DFT results

Q: What does transition-state theory on rev-vdW-DF2//r2SCAN+rVV10 give for the ligand transfer O* + CH3COCl → O-CO(CH3)* + Cl*, which hands Cl to a top Si atom (originally bonded to 4 O) on amorphous SiO2 with 1.4 free OH per nm² (1.45 nm² surface cell) (remark: not checked against measurements; a higher saddle may lie on the way; a lower path may exist; one patch of a glass that a learned potential made; the barrier may be largely the molecule's release from another site; the site is in a strained three-membered ring; the surface is metastable, as it has a lower form)?
A: The log10 of the rate in s⁻¹ at which a free site reacts over the barrier with the gas at 1 Torr, 150 °C is -10.2, the log10 of the rate in s⁻¹ at which a free site reacts over the barrier with the gas at 1 Torr, 250 °C is -8.2, the log10 of the rate in s⁻¹ at which a free site reacts over the barrier with the gas at 1 Torr, 350 °C is -6.9, the log10(k/s⁻¹) from the adsorbed state at 150 °C is -6.4, the log10(k/s⁻¹) from the adsorbed state at 250 °C is -2.6 and the log10(k/s⁻¹) from the adsorbed state at 350 °C is -0.1.